G0W0@r2SCAN run on AgGaSi3H2Br3 in P-1, start: r²SCAN finished: least direct gap by G0W0 from r2SCAN = 3.17 eV, excess of the least direct gap over the band gap by G0W0 from r2SCAN = 0.00 eV
G0W0@r2SCAN run on Cs2Pd3Se4 in Fmmm, start: r²SCAN finished: least direct gap by G0W0 from r2SCAN = 2.17 eV, excess of the least direct gap over the band gap by G0W0 from r2SCAN = 0.12 eV